Calculated properties

| Compound | Symmetry | Functional | Colour parameter L* | CIELAB a* | b* | C* |
|---|---|---|---|---|---|---|
| Sc4PtCu3 | R-3m | r²SCAN | 70 | 8 | 20 | 21 |
| cubic V$_{3}$Al$_{2}$N | P4$_{1}$32 | r²SCAN | 75 | 1 | -1 | 1 |
| cubic TiPdCuGa | F$\bar{4}$3m | r²SCAN | 70 | 4 | -1 | 4 |
| orthorhombic Zr$_{2}$NiSi$_{3}$ | Fmmm | r²SCAN | 76 | 1 | 1 | 1 |
| rhombohedral Ba$_{2}$Pd$_{6}$SnAs | R$\bar{3}$m | r²SCAN | 75 | 1 | 0.00 | 1 |
| hexagonal Mg$_{3}$NiPd$_{2}$Ga$_{3}$ | P$\bar{6}$2m | r²SCAN | 85 | 1 | 12 | 12 |
| rhombohedral Sc$_{2}$Pd$_{4}$CuSn | R$\bar{3}$m | r²SCAN | 69 | 10 | -2 | 10 |
| tetragonal LaIrGe | I4$_{1}$md | r²SCAN | 77 | 0.00 | 4 | 4 |
| orthorhombic Ba$_{3}$Ga$_{3}$Si$_{2}$ | Cmcm | r²SCAN | 71 | 1 | -2 | 2 |
| cubic HfZrMnRh | F$\bar{4}$3m | r²SCAN | 78 | 2 | -1 | 2 |
| orthorhombic Sr$_{3}$Pd$_{2}$Sn$_{7}$ | Cmmm | r²SCAN | 79 | 1 | 5 | 5 |
| tetragonal CaPdPtGa$_{2}$ | I$\bar{4}$m2 | r²SCAN | 85 | -2 | 11 | 11 |
| monoclinic La$_{2}$Pd$_{6}$As | C2/m | r²SCAN | 74 | 1 | 3 | 3 |
| tetragonal VMn$_{2}$Zn | P4/mmm | r²SCAN | 77 | -3 | -3 | 4 |
| rhombohedral Au$_{6}$Zn$_{8}$Ga | R$\bar{3}$ | r²SCAN | 84 | 2 | 1 | 3 |
| tetragonal Pd$_{2}$CuAu | P4/mmm | r²SCAN | 82 | 1 | 5 | 5 |